{"compound": "amorphous Ga2O3", "system": "Ga atom (with a share of the trapped electrons; neighbours O at 1.89, 1.96, 1.97 and 2.17 Å; nearest metal Ga at 2.78 Å; 1.66 Å from the defect) at an O vacancy (charge 0; the missing O was bonded to 3 Ga; nearest metals Ga at 1.4 Å, Ga at 1.7 Å, Ga at 2.5 Å, Ga at 3.3 Å and Ga at 3.4 Å)", "method": "HSE06 ΔSCF on r²SCAN geometries", "remark": "not checked against measurements; a learned potential made the glass", "core-level Ga 2p binding-energy shift (relative to its element's mean in the defect-free film) [eV]": -0.08}
{"compound": "zinc-blende Si₀.₅Ge₀.₅", "system": "complex formed by a vacancy on the Ge sublattice and the H interstitial, ordered alloy, total magnetic moment 1 μB for q = 0 and 0 μB for q = -1", "method": "DD-r²SCAN", "remark": "the same atoms are lower as another defect; the spin is unsure", "transition level above valence band (0/-1) [eV]": 0.50, "transition level below conduction band (0/-1) [eV]": 0.60}